Calculated properties

crystal  symmetry  system  theory  remark  result
the Cu vacancy on Al/Cu-terminated C2/m CuAl(001)  -  ideal cut, lowest-energy termination, cell with β = 125°  PBEsol  the same calculation in r2SCAN missed its lab check on pure metals' adatoms  migration barrier (along [0-10]) 0.74 eV; activation energy of diffusion, formation plus migration (along [0-10], stoichiometric crystal at 300 °C) 0.90 eV
InGaZnO4 (R3m) with Tl on 11.1% of the In sites (1.4×10²¹ cm⁻³)  -  crystal with Ga and Zn in separate layers, periodic array of neutral dopants, at the undoped r2SCAN lattice, no spin-orbit coupling  LAK on r2SCAN geometries  not checked against measurements  dopant scattering potential for electrons (rms matrix element times cell volume, between states 0.73 Å⁻¹ apart and 1.51 eV from the band edge) 140 eV Å³
m-ZrO₂ (011) slab in vacuum (P21/c, 8 cation layers)  -  at +1.5% biaxial strain, bare  PBEsol on r2SCAN+rVV10 geometries  not checked against measurements  surface energy (mean of both faces, relative to the equally strained crystal) 1.43 J/m²; energy relative to the bulk monoclinic (P21/c) phase without strain 452.9 meV per cation; energy of the equally strained crystal that it was cut from relative to the bulk monoclinic (P21/c) phase without strain 16.5 meV per cation; magnitude of the difference between its faces' vacuum levels 0.00 eV
α-quartz SiO₂  -  gold interstitial, net spin 1 μB at charge 0 and 0 μB at charge -1, in a metastable form at charge 0  DD-r2SCAN  one charge is never the lowest (negative U)  mass-weighted displacement ΔQ between the charge states (0/-1) 3.14 amu^½ Å; largest displacement of an atom between the charge states (0/-1) 0.23 Å
amorphous ternary oxide containing gallium and zinc in a mole ratio of 5 to 1  -  Ga atom (bonded to 4 O; 3.71 Å from the defect) at an O vacancy holding one H (charge -1; as H on metal; the missing O was bonded to 3 Ga; nearest metals Ga at 1.3 Å, Ga at 2.0 Å, Ga at 2.4 Å, Ga at 3.0 Å and Ga at 3.5 Å)  LAK on r2SCAN geometries  such values missed their lab check; a learned potential made the glass; metals trap two of the electrons, and in HSE06 such forms are almost never as stable as charge +1  quadrupole coupling C_Q of ⁷¹Ga 26.6 MHz
amorphous In-Ga-Zn oxide (In:Ga:Zn = 1:3:2)  -  O atom (bonded to 1 In, 1 Ga and 1 Zn; 3.58 Å from the defect) at an O vacancy holding one H (charge -1; as H on metal; the missing O was bonded to 2 In, 1 Ga and 1 Zn; nearest metals Ga at 1.8 Å, In at 1.9 Å, Zn at 2.6 Å, In at 3.0 Å and Ga at 3.6 Å)  HSE06 on r2SCAN geometries  such values missed their lab check; a learned potential made the glass; it may ionize in a larger cell; metals trap two of the electrons, and in HSE06 such forms are almost never as stable as charge +1  quadrupole coupling C_Q of ¹⁷O 5.54 MHz
Cu  Fm-3m  Si on Cu's site at the 1/2⟨110⟩ edge dislocation, Burgers vector 1/2⟨110⟩, line along ⟨112⟩, glide plane (111), one defect per 8.7 Å of line  PBEsol  -  distance from Si to its nearest atom (at the core) 2.37 Å; Löwdin charge of Si (at the core) -1.06 e; distance of its best site from the core's centre 2.6 Å; excess Voronoi volume of its best site in the clean core -2.2 %
am-InGaZnO₄  -  Zn atom (bonded to 3 O; 3.21 Å from the defect) at an O vacancy holding one H (charge +1; as H on metal; the missing O was bonded to 2 Ga and 1 Zn; nearest metals Zn at 2.2 Å, Ga at 2.2 Å, Ga at 2.4 Å, Zn at 2.8 Å and Ga at 3.2 Å)  r2SCAN  such values missed their lab check; a learned potential made the glass  quadrupole coupling C_Q of ⁶⁷Zn 51.4 MHz; field-gradient asymmetry η 0.30
antipolar Pbca ZrO₂ co-doped with 6.25% La and 6.25% Al on the cation sublattice and charge-compensated by 3.12% vacancies on the O sublattice  -  stress-free, one quasi-random Zr28La2Al2O62 cell  PBEsol  not checked against measurements  calculated band gap (counting any defect levels) 3.55 eV
Ru  P6₃/mmc  F bound to a monovacancy, F next to 3 Ru, including the vacancy's formation, F taken from F2 gas  PBEsol on rescaled r2SCAN geometries  not checked against measurements  solution energy (without zero-point energy) 2.10 eV; solution energy (with zero-point energy from r2SCAN) 2.12 eV
(3-aminopropyl)triethoxysilane adsorbed on amorphous Si2N2O with 1.7 NH2, 3.4 OH and 3.4 NH per nm²  -  coverage 0.85 per nm², intact  ωB97M-V//r2SCAN+rVV10  not checked against measurements; one small patch, and a learned potential made the glass; the surface is metastable, as it has a lower form  adsorption energy (negative if bound) -1.47 eV
first transition state in the aqueous cleavage of the Si-Si bond of SiH2(OH)-Si(GeH3)3 (a cluster model of SiGe) by OH⁻  -  3 further explicit waters, etchant at 1 mol/L, associative path; at this point: Si-O forms  B3LYP-D4/C-PCM  -  Si-Si distance (bond to the leaving group) 2.343 Å; magnitude of the imaginary frequency 92 cm-1; Si-O distance (forming bond) 2.545 Å; angle between the forming bond and the bond to the leaving group 80 degrees
an isolated pair of neutral S and Zn atoms  -  lowest electronic state found, the interaction energy over the bare nuclei's repulsion  scalar-relativistic r2SCAN  not checked against measurements  screening function (1.1 Å apart) 0.00640; screening function (1.2 Å apart) 0.00441; screening function (1.3 Å apart) 0.00291; screening function (1.4 Å apart) 0.00179; screening function (1.5 Å apart) 0.000978; screening function (1.6 Å apart) 0.000399
InTaS₂  P-6m2  r2SCAN structure  r2SCAN  -  mean Fermi velocity 6.30 ×10⁵ m/s
second transition state in the aqueous cleavage of the Y-O bond of YF2(H2O)-OY(OH)2(H2O) (a cluster model of Y2O3) by H2O2 (keeping its O-O bond)  -  3 further explicit waters, etchant at 1 mol/L, a path on which the metal first binds the new group; at this point: Y-O forms and Y-O breaks  B3LYP-D4/C-PCM  -  Y-O distance (bond to the leaving group) 3.233 Å; magnitude of the imaginary frequency 101 cm-1; Y-O distance (forming bond) 2.329 Å; angle between the forming bond and the bond to the leaving group 84 degrees
pair of neutral Y and Te atoms in vacuum  -  lowest electronic state found, relative to the separate atoms  scalar-relativistic PBE0  not checked against measurements  interaction energy (0.8 Å apart) 606.7 eV; interaction energy (0.9 Å apart) 381.7 eV; interaction energy (1 Å apart) 251.1 eV; interaction energy (1.1 Å apart) 170.2 eV; interaction energy (1.2 Å apart) 116.6 eV; interaction energy (1.3 Å apart) 79.90 eV